| crystal | system | method | remark | result |
|---|---|---|---|---|
| gaseous bis(1-dimethylamino-2-methyl-2-propoxo)tin (Sn(dmamp)2) | C atom (bonded to 3 H and N; one of 4 alike), molecule in vacuo | HSE06 ΔSCF on r2SCAN+rVV10 geometries | - | C 1s binding energy (referenced to the vacuum level, calibrated to one measured line) 290.95 eV; shift in C 1s core ionisation energy relative to carbon attached to 4 H in CH₄ gas 0.11 eV |
| 0.25 ML O(fcc)/Ir(111)-(2×2) | C atom (bonded to F, and to O and Ir of the surface) of intact adsorbed CF, adsorbate coverage of 0.98 per nm² | PBEsol ΔSCF on r2SCAN+rVV10 geometries | its lab check passed, but had no case like this; at best metastable, as a reacted form is lower; a bond of the surface opens | C 1s binding energy (referenced to the Fermi level, calibrated to one measured line) 287.22 eV |
| Ru(0001) with a quarter monolayer of atomic oxygen adsorbed at hcp hollows in a (2×2) arrangement | C atom (bonded to 3 H and Si; C-Si 1.90 Å) of intact adsorbed SiMe4, adsorbate coverage of 0.99 per nm² | PBEsol ΔSCF on r2SCAN+rVV10 geometries | its lab check passed, but had no case like this | C 1s binding energy (referenced to the Fermi level, calibrated to one measured line) 283.46 eV |
| clean α-Al₂O₃(0001) | C atom (in C3H5O2; bonded to 3 H and C) of reacted EtCOOH (split into C3H5O2 (on Al) and H (on O)), adsorbate coverage of 0.73 per nm² | PBEsol ΔSCF on r2SCAN+rVV10 geometries | other products may be lower | C 1s XPS binding energy referred to the vacuum level of the surface before adsorption and calibrated to a single measured peak 290.32 eV |
| clean TiN(100) | C atom (bonded to 3 H and C) of intact adsorbed Pt(MeCp)Me3, adsorbate coverage of 0.86 per nm² | RPBE ΔSCF on r2SCAN+rVV10 geometries | its lab check passed, but had no case like this; partly dissociated, with a bond stretched by over 18% | C 1s binding energy (referenced to the Fermi level, calibrated to one measured line) 285.70 eV |
| bare amorphous InGaZnO4 | C atom (bonded to H, C and 2 Co) of intact adsorbed dicobalt hexacarbonyl tert-butylacetylene, coverage 0.86 per nm² | HSE06 ΔSCF on r2SCAN+rVV10 geometries | its lab check passed, but had no case like this; one small patch, and a learned potential made the glass | C 1s XPS binding energy referred to the vacuum level of the surface before adsorption and calibrated to a single measured peak 290.00 eV |
| (101) surface of α-cristobalite SiO₂ with a single-silanol density of 4.9 nm⁻² | C atom (in a molecule with no bond to the surface; bonded to 2 C and Si) of intact adsorbed SiPh(OMe)3, adsorbate coverage of 0.61 per nm² | HSE06 ΔSCF on r2SCAN+rVV10 geometries | its lab check passed, but had no case like this | C 1s XPS binding energy referred to the vacuum level of the surface before adsorption and calibrated to a single measured peak 290.47 eV |
| gaseous benzenethiol (PhSH) | C atom (bonded to H and 2 C; C-C 1.39 Å; the lower in binding energy of 2 such), isolated molecule | HSE06 ΔSCF on r2SCAN+rVV10 geometries | - | C 1s binding energy (referenced to the vacuum level, calibrated to one measured line) 290.15 eV; shift in C 1s core ionisation energy relative to carbon attached to 4 H in CH₄ gas -0.69 eV |
| Si0.5Ge0.5(100)-(2×1), with one H on each dimer atom | C atom (in C5H13AlO; bonded to 3 H and Al; one of 2 alike) of reacted AlMe2(OiPr) (inserted into a surface Ge-Si bond), coverage 0.82 per nm² | r2SCAN ΔSCF on r2SCAN+rVV10 geometries | its lab check passed, but had no case like this; one random arrangement of the alloy; other products may be lower | C 1s XPS binding energy referred to the vacuum level of the surface before adsorption and calibrated to a single measured peak 287.97 eV |
| bare Si(100), with buckled dimers (p(2×2)) | C atom (in C5H7O; bonded to O and 2 C) of reacted acetylacetone (enol) (split into C5H7O (on Si) and OH (on Si)), coverage 0.85 per nm² | HSE06 ΔSCF on r2SCAN+rVV10 geometries | other products may be lower; less sure, as electrons probably drifted into a level that the hole pulls down | C 1s XPS binding energy referred to the vacuum level of the surface before adsorption and calibrated to a single measured peak 291.62 eV |
| adsorbate-free W(110) | C atom (bonded to H and 2 C, and to W of the surface; one of 2 alike) of intact adsorbed PhSH, adsorbate coverage of 0.88 per nm² | RPBE ΔSCF on r2SCAN+rVV10 geometries | its lab check passed, but had no case like this; at best metastable, as a reacted form is lower | C 1s binding energy (referenced to the Fermi level, calibrated to one measured line) 283.97 eV |
| non-crystalline Si₃N₄ functionalized with NH₂ at 4.3 groups/nm² and NH at 4.3 groups/nm² | C atom (in C6H10; bonded to 2 H and 2 C; one of 2 alike) of reacted 3-hexyne (inserted into a surface Si-N bond), adsorbate coverage of 0.86 per nm² | PBEsol ΔSCF on r2SCAN+rVV10 geometries | its lab check passed, but had no case like this; one small patch, and a learned potential made the glass; the surface is metastable, as it has a lower form; other products may be lower | C 1s XPS binding energy referred to the vacuum level of the surface before adsorption and calibrated to a single measured peak 289.06 eV |
| adsorbate-free Cu(111) | C atom (bonded to 3 H and C) of intact adsorbed BuSH, adsorbate coverage of 1.14 per nm² | PBEsol ΔSCF on r2SCAN+rVV10 geometries | its lab check passed, but had no case like this; the hole is probably overscreened in this small cell | C 1s binding energy (referenced to the Fermi level, calibrated to one measured line) 284.73 eV |
| hydroxylated monoclinic HfO2(-111), with 2.3 terminal OH and 2.3 bridging OH per nm² | C atom (in C4H12HfN2; bonded to 3 H and N; one of 4 alike) of the adsorbed product of the step O-H* + O-Hf(NMe2)3* → (O)2Hf(NMe2)2* + HNMe2 (earlier: Hf(NMe2)4 binds at O-H and loses NMe2 as HNMe2), coverage 0.76 per nm² | PBEsol ΔSCF on r2SCAN+rVV10 geometries | its lab check passed, but had no case like this; the product may have lower forms | C 1s XPS binding energy referred to the vacuum level of the surface before adsorption and calibrated to a single measured peak 290.42 eV |
| gaseous triethylborane (BEt3) | C atom (bonded to 3 H and C; one of 3 alike), molecule in vacuo | RPBE ΔSCF on r2SCAN+rVV10 geometries | - | C 1s binding energy (referenced to the vacuum level, calibrated to one measured line) 290.28 eV; shift in C 1s core ionisation energy relative to carbon attached to 4 H in CH₄ gas -0.56 eV |
| bare Rh(111) | C atom (in C4H10AlO; bonded to 3 H and C; one of 2 alike) of reacted AlMe2(OiPr) (split into C4H10AlO (on Rh) and CH3 (on Rh)), coverage 1.01 per nm² | RPBE ΔSCF on r2SCAN+rVV10 geometries | its lab check passed, but had no case like this; other products may be lower | C 1s binding energy (referenced to the Fermi level, calibrated to one measured line) 284.31 eV |
| Mo(110) with half a monolayer of O adsorbed at three-fold hollows in a (2×1) pattern | C atom (bonded to O and Mo; one of 5 alike) of intact adsorbed Mo(CO)6, adsorbate coverage of 0.89 per nm² | PBEsol ΔSCF on r2SCAN+rVV10 geometries | its lab check passed, but had no case like this; at best metastable, as a reacted form is lower | C 1s binding energy (referenced to the Fermi level, calibrated to one measured line) 286.18 eV |
| hydroxylated w-ZnO(0001) with a bridging OH coverage of 5.6 nm⁻² | C atom (in C2H5O3Zn; bonded to 2 H, O and C) of the adsorbed product of the step O-ZnEt* + O3 → O-Zn(OOOEt)* (earlier: ZnEt2 binds at O-H and loses Et as C2H6), adsorbate coverage of 0.92 per nm² | r2SCAN ΔSCF on r2SCAN+rVV10 geometries | its lab check passed, but had no case like this; the slab has an unscreened polarization field; the slab's own field lowers the top's lines by roughly 0.2 eV against the substrate's; the product may have lower forms | C 1s XPS binding energy referred to the vacuum level of the surface before adsorption and calibrated to a single measured peak 289.75 eV |
| clean RuAl(110) | C atom (bonded to 3 H and C; 3.3 Å above the adsorbate-free surface's top heavy atom; one of 3 alike) of intact adsorbed Si(OEt)4, adsorbate coverage of 1.00 per nm² | PBEsol ΔSCF on r2SCAN+rVV10 geometries | its lab check passed, but had no case like this; at best metastable, as a reacted form is lower | C 1s binding energy (referenced to the Fermi level, calibrated to one measured line) 284.73 eV |
| clean anatase TiO₂(101) | C atom (in C2H6N; bonded to 3 H and N; one of 2 alike) of the adsorbed product of the step SiMe3(NMe2) → SiMe3* + NMe2*, adsorbate coverage of 0.86 per nm² | PBEsol ΔSCF on r2SCAN+rVV10 geometries | its lab check passed, but had no case like this; the product may have lower forms | C 1s XPS binding energy referred to the vacuum level of the surface before adsorption and calibrated to a single measured peak 290.51 eV |
| gaseous (2,4-dimethylpentadienyl)(ethylcyclopentadienyl)ruthenium (Ru(EtCp)(dmpd)) | C atom (bonded to 3 C and Ru; C-C 1.43 to 1.50 Å, C-Ru 2.15 Å; one of 2 alike), molecule in vacuo | PBEsol ΔSCF on r2SCAN+rVV10 geometries | its lab check passed, but lacked some of these elements | C 1s binding energy (referenced to the vacuum level, calibrated to one measured line) 290.35 eV; shift in C 1s core ionisation energy relative to carbon attached to 4 H in CH₄ gas -0.49 eV |
| gaseous (tert-butylimido)tris(diethylamido)niobium (Nb(NtBu)(NEt2)3) | C atom (bonded to 2 H, N and C; one of 6 alike), molecule in vacuo | RPBE ΔSCF on r2SCAN+rVV10 geometries | its lab check passed, but lacked some of these elements | C 1s binding energy (referenced to the vacuum level, calibrated to one measured line) 290.65 eV; shift in C 1s core ionisation energy relative to carbon attached to 4 H in CH₄ gas -0.19 eV |
| clean NiAl(110) | C atom (bonded to H and 2 C, and to Ni of the surface) of intact adsorbed MgCp2, adsorbate coverage of 1.08 per nm² | PBEsol ΔSCF on r2SCAN+rVV10 geometries | its lab check passed, but had no case like this; partly dissociated, with a bond stretched by over 18% | C 1s binding energy (referenced to the Fermi level, calibrated to one measured line) 284.14 eV |
| hydroxylated monoclinic ZrO2(-111), with 4.5 bridging OH per nm² | C atom (in C12H33HfN4; bonded to 3 H and C; one of 4 alike) of reacted Hf(NEtMe)4 (turned into C12H33HfN4 (with H from the slab, on O and Zr)), coverage 0.75 per nm² | PBEsol ΔSCF on r2SCAN+rVV10 geometries | its lab check passed, but had no case like this; other products may be lower | C 1s XPS binding energy referred to the vacuum level of the surface before adsorption and calibrated to a single measured peak 289.22 eV |
| gaseous 2,2,2-trifluoroethanol (CF3CH2OH) | C atom (bonded to 2 H, O and C), molecule in vacuo | r2SCAN ΔSCF on r2SCAN+rVV10 geometries | - | C 1s binding energy (referenced to the vacuum level, calibrated to one measured line) 293.58 eV; shift in C 1s core ionisation energy relative to carbon attached to 4 H in CH₄ gas 2.74 eV; initial-state part of BE(C 1s) − BE(1s of C bonded to 4 H in CH₄ gas) 2.97 eV; final-state relaxation contribution to the C 1s chemical shift from carbon bonded to 4 hydrogen atoms in the free CH₄ molecule -0.23 eV |
| gaseous di-sec-butylamine (HNsBu2) | C atom (bonded to 3 H and C; the highest in binding energy of 3 such), molecule in vacuo | HSE06 ΔSCF on r2SCAN+rVV10 geometries | - | C 1s binding energy (referenced to the vacuum level, calibrated to one measured line) 290.53 eV; shift in C 1s core ionisation energy relative to carbon attached to 4 H in CH₄ gas -0.31 eV |
| 4H-SiC(000-1), with one H on each top C atom | surface C atom (bonded to H and 3 Si; level with the surface's top heavy atom; one of 12 alike) | PBEsol ΔSCF on r2SCAN+rVV10 geometries | - | C 1s binding energy (referenced to the vacuum level, calibrated to one measured line) 286.70 eV; C 1s binding energy shift relative to the substrate peak 0.56 eV |
| Si-terminated bare CoSi₂(111) surface (outermost trilayer Si-Co-Si) | C atom (bonded to H and 2 O) of intact adsorbed HCOOH, adsorbate coverage of 0.91 per nm² | r2SCAN ΔSCF on r2SCAN+rVV10 geometries | its lab check passed, but had no case like this; at best metastable, as a reacted form is lower | C 1s binding energy (referenced to the Fermi level, calibrated to one measured line) 287.47 eV |
| gaseous tetrakis(tert-butoxo)tin (Sn(OtBu)4) | C atom (bonded to O and 3 C; one of 4 alike), molecule in vacuo | r2SCAN ΔSCF on r2SCAN+rVV10 geometries | - | C 1s binding energy (referenced to the vacuum level, calibrated to one measured line) 291.73 eV; shift in C 1s core ionisation energy relative to carbon attached to 4 H in CH₄ gas 0.89 eV; initial-state part of BE(C 1s) − BE(1s of C bonded to 4 H in CH₄ gas) 2.21 eV; final-state relaxation contribution to the C 1s chemical shift from carbon bonded to 4 hydrogen atoms in the free CH₄ molecule -1.32 eV |
| adsorbate-free Co(0001) | C atom (in C2H6Si; bonded to 3 H and Si; one of 2 alike) of the adsorbed product of the step SiMe3* → SiMe2* + Me* (earlier: SiMe3(NMe2) dissociates at its bond to NMe2), adsorbate coverage of 1.19 per nm² | RPBE ΔSCF on r2SCAN+rVV10 geometries | its lab check passed, but had no case like this; the product may have lower forms | C 1s binding energy (referenced to the Fermi level, calibrated to one measured line) 283.84 eV |
| bare NiSi(010), in the setting Pnma, whose b is the shortest axis | C atom (bonded to H and 2 C; one of 4 alike) of intact adsorbed benzotriazole, coverage 0.89 per nm² | r2SCAN ΔSCF on r2SCAN+rVV10 geometries | its lab check passed, but had no case like this; the thin slab distorts; the surface is metastable, as it has a lower form | C 1s binding energy (referenced to the Fermi level, calibrated to one measured line) 284.51 eV |
| gaseous trimethoxo(pentamethylcyclopentadienyl)titanium (Ti(C5Me5)(OMe)3) | C atom (bonded to 3 H and O; one of 3 alike), isolated molecule | HSE06 ΔSCF on r2SCAN+rVV10 geometries | - | C 1s binding energy (referenced to the vacuum level, calibrated to one measured line) 291.47 eV; shift in C 1s core ionisation energy relative to carbon attached to 4 H in CH₄ gas 0.63 eV |